First-principles data

Task: estimate the PBEsol result for klockmannite CuSe (P63/mmc) (r2SCAN-relaxed structure).
Answer: product of bulk resistivity and electron mean free path for current along a, with constant mean free path 17.7 ×10⁻¹⁶ Ω m², resistivity–mean free path product for transport along c, constant-λ approximation 105 ×10⁻¹⁶ Ω m² and resistivity times electron mean free path (same λ for all states, from the directional mean of the conductivity) 24.5 ×10⁻¹⁶ Ω m²

Q: What does PBEsol give for tetragonal LaRhSi3 (I4mm) (r2SCAN-relaxed structure)?
A: The product of bulk resistivity and electron mean free path for current along a, with constant mean free path is 16.4 ×10⁻¹⁶ Ω m², the resistivity–mean free path product for transport along c, constant-λ approximation is 19.3 ×10⁻¹⁶ Ω m² and the resistivity times electron mean free path (same λ for all states, from the directional mean of the conductivity) is 17.3 ×10⁻¹⁶ Ω m².

Q: What does LAK give for hexagonal PdTlY (P-62m) (r2SCAN-relaxed structure)?
A: The product of bulk resistivity and electron mean free path for current along a, with constant mean free path is 35.5 ×10⁻¹⁶ Ω m², the resistivity–mean free path product for transport along c, constant-λ approximation is 10.3 ×10⁻¹⁶ Ω m² and the resistivity times electron mean free path (same λ for all states, from the directional mean of the conductivity) is 19.6 ×10⁻¹⁶ Ω m².

Q: What does r²SCAN with spin–orbit coupling give for trigonal Al2Si2Sr (P-3m1) (r2SCAN-relaxed structure)?
A: The product of bulk resistivity and electron mean free path for current along a, with constant mean free path is 113 ×10⁻¹⁶ Ω m², the resistivity–mean free path product for transport along c, constant-λ approximation is 311 ×10⁻¹⁶ Ω m² and the resistivity times electron mean free path (same λ for all states, from the directional mean of the conductivity) is 144 ×10⁻¹⁶ Ω m².

Q: What does PBEsol give for fcc La (Fm-3m) (r2SCAN-relaxed structure) (remark: the structure isn't fully relaxed; the lattice has imaginary phonons at 295 K in one or more functionals)?
A: The ρλ at constant λ is 7.97 ×10⁻¹⁶ Ω m².

Task: estimate the HSE06 result for trigonal CoTe2 (P-3m1) (r2SCAN-relaxed structure) (remark: without dispersion, so weakly bound layers or chains may lie too far apart).
Answer: product of bulk resistivity and electron mean free path for current along a, with constant mean free path 13.1 ×10⁻¹⁶ Ω m², resistivity–mean free path product for transport along c, constant-λ approximation 28.4 ×10⁻¹⁶ Ω m² and resistivity times electron mean free path (same λ for all states, from the directional mean of the conductivity) 16.0 ×10⁻¹⁶ Ω m²

Q: What does HSE06 give for half-Heusler MgPdSb (remark: not checked against measurements)?
A: The ρλ at constant λ is 11.4 ×10⁻¹⁶ Ω m².

Task: estimate the PBEsol result for monoclinic InPt (C2/m) (r2SCAN-optimized geometry with lattice parameters b < c < a).
Answer: resistivity times electron mean free path (same λ for all states, from the directional mean of the conductivity) 15.6 ×10⁻¹⁶ Ω m²

Task: estimate the PBEsol result for B2 BeTi (r2SCAN-relaxed structure).
Answer: ρλ at constant λ 32.8 ×10⁻¹⁶ Ω m²

Q: What does r²SCAN with spin–orbit coupling give for Sr2Pd (Pnma) (r2SCAN structure, axes b < a < c)?
A: The product of bulk resistivity and electron mean free path for current along a, with constant mean free path is 43.8 ×10⁻¹⁶ Ω m², the resistivity–mean free path product for transport along b, constant-λ approximation is 49.2 ×10⁻¹⁶ Ω m², the resistivity–mean free path product for transport along c, constant-λ approximation is 37.3 ×10⁻¹⁶ Ω m² and the resistivity times electron mean free path (same λ for all states, from the directional mean of the conductivity) is 42.9 ×10⁻¹⁶ Ω m².

Task: estimate the HSE06 result for orthorhombic PdSn4 (Ccce) (geometry optimized at the r²SCAN level, axis convention c < a < b).
Answer: product of bulk resistivity and electron mean free path for current along a, with constant mean free path 18.3 ×10⁻¹⁶ Ω m², resistivity–mean free path product for transport along b, constant-λ approximation 21.0 ×10⁻¹⁶ Ω m², resistivity–mean free path product for transport along c, constant-λ approximation 18.4 ×10⁻¹⁶ Ω m² and resistivity times electron mean free path (same λ for all states, from the directional mean of the conductivity) 19.2 ×10⁻¹⁶ Ω m²

Task: estimate the LAK result for Heusler Rh2CuSn (Fm-3m) (remark: not checked against measurements).
Answer: ρλ at constant λ 13.4 ×10⁻¹⁶ Ω m²

Task: estimate the PBEsol result for NbRh (Pmma) (remark: not checked against measurements; the lattice has imaginary phonons at 295 K in one or more functionals).
Answer: product of bulk resistivity and electron mean free path for current along a, with constant mean free path 11.1 ×10⁻¹⁶ Ω m², resistivity–mean free path product for transport along b, constant-λ approximation 6.43 ×10⁻¹⁶ Ω m², resistivity–mean free path product for transport along c, constant-λ approximation 7.27 ×10⁻¹⁶ Ω m² and product of bulk resistivity and electron mean free path, averaged over current directions, with constant mean free path 7.83 ×10⁻¹⁶ Ω m²

Task: estimate the r2SCAN result for cubic Ag8Ca3 (Im-3m) (r2SCAN-relaxed structure).
Answer: ρλ at constant λ 20.5 ×10⁻¹⁶ Ω m²

Q: What does r²SCAN with spin–orbit coupling give for tetragonal B2Co2Y (I4/mmm) (remark: not checked against measurements)?
A: The product of bulk resistivity and electron mean free path for current along a, with constant mean free path is 18.3 ×10⁻¹⁶ Ω m², the resistivity–mean free path product for transport along c, constant-λ approximation is 10.1 ×10⁻¹⁶ Ω m² and the product of bulk resistivity and electron mean free path, averaged over current directions, with constant mean free path is 14.4 ×10⁻¹⁶ Ω m².

Task: estimate the r2SCAN result for fluorite-type H2Lu (r2SCAN-relaxed structure).
Answer: ρλ at constant λ 13.9 ×10⁻¹⁶ Ω m²

Task: estimate the PBEsol result for Li2Sb (P-62c) (r2SCAN structure).
Answer: product of bulk resistivity and electron mean free path for current along a, with constant mean free path 262 ×10⁻¹⁶ Ω m², resistivity–mean free path product for transport along c, constant-λ approximation 17.7 ×10⁻¹⁶ Ω m² and resistivity times electron mean free path (same λ for all states, from the directional mean of the conductivity) 46.9 ×10⁻¹⁶ Ω m²

Q: What does PBEsol give for C49-Si2Ti (r2SCAN-optimized geometry with lattice parameters a < c < b)?
A: The product of bulk resistivity and electron mean free path for current along a, with constant mean free path is 18.6 ×10⁻¹⁶ Ω m², the resistivity–mean free path product for transport along b, constant-λ approximation is 39.8 ×10⁻¹⁶ Ω m², the resistivity–mean free path product for transport along c, constant-λ approximation is 18.3 ×10⁻¹⁶ Ω m² and the resistivity times electron mean free path (same λ for all states, from the directional mean of the conductivity) is 22.5 ×10⁻¹⁶ Ω m².

Task: estimate the r²SCAN with spin–orbit coupling result for LuPd2Ge (Pnma) (r2SCAN structure, axes c < b < a).
Answer: product of bulk resistivity and electron mean free path for current along a, with constant mean free path 42.4 ×10⁻¹⁶ Ω m², resistivity–mean free path product for transport along b, constant-λ approximation 21.8 ×10⁻¹⁶ Ω m², resistivity–mean free path product for transport along c, constant-λ approximation 45.2 ×10⁻¹⁶ Ω m² and resistivity times electron mean free path (same λ for all states, from the directional mean of the conductivity) 32.8 ×10⁻¹⁶ Ω m²

Q: What does LAK give for Ti2InC (P63/mmc) (r2SCAN structure)?
A: The product of bulk resistivity and electron mean free path for current along a, with constant mean free path is 14.3 ×10⁻¹⁶ Ω m², the resistivity–mean free path product for transport along c, constant-λ approximation is 77.7 ×10⁻¹⁶ Ω m² and the resistivity times electron mean free path (same λ for all states, from the directional mean of the conductivity) is 19.6 ×10⁻¹⁶ Ω m².

Q: What does LAK give for B27-BTi (r2SCAN-optimized geometry with lattice parameters b < c < a)?
A: The product of bulk resistivity and electron mean free path for current along a, with constant mean free path is 18.3 ×10⁻¹⁶ Ω m², the resistivity–mean free path product for transport along b, constant-λ approximation is 6.04 ×10⁻¹⁶ Ω m², the resistivity–mean free path product for transport along c, constant-λ approximation is 15.6 ×10⁻¹⁶ Ω m² and the resistivity times electron mean free path (same λ for all states, from the directional mean of the conductivity) is 10.5 ×10⁻¹⁶ Ω m².

Task: estimate the HSE06 result for gamma-TiCu (P4/nmm) (remark: not checked against measurements).
Answer: product of bulk resistivity and electron mean free path for current along a, with constant mean free path 10.4 ×10⁻¹⁶ Ω m², resistivity–mean free path product for transport along c, constant-λ approximation 21.3 ×10⁻¹⁶ Ω m² and product of bulk resistivity and electron mean free path, averaged over current directions, with constant mean free path 12.5 ×10⁻¹⁶ Ω m²

Task: estimate the r²SCAN with spin–orbit coupling result for orthorhombic GeNiPt2 (Fmmm) (relaxed using the r2SCAN functional, a the shortest axis and c the longest).
Answer: product of bulk resistivity and electron mean free path for current along a, with constant mean free path 68.6 ×10⁻¹⁶ Ω m², resistivity–mean free path product for transport along b, constant-λ approximation 56.0 ×10⁻¹⁶ Ω m², resistivity–mean free path product for transport along c, constant-λ approximation 58.1 ×10⁻¹⁶ Ω m² and resistivity times electron mean free path (same λ for all states, from the directional mean of the conductivity) 60.5 ×10⁻¹⁶ Ω m²

Task: estimate the TASK result for ScCo2Si2 (I4/mmm) (remark: not checked against measurements).
Answer: product of bulk resistivity and electron mean free path for current along a, with constant mean free path 17.7 ×10⁻¹⁶ Ω m², resistivity–mean free path product for transport along c, constant-λ approximation 10.6 ×10⁻¹⁶ Ω m² and product of bulk resistivity and electron mean free path, averaged over current directions, with constant mean free path 14.4 ×10⁻¹⁶ Ω m²